Formula  Symmetry  Case  Method  Calculated bandgap [eV]
YFeF6  C2/m  (100) facet, 13.1 Å slab  HISS  4.6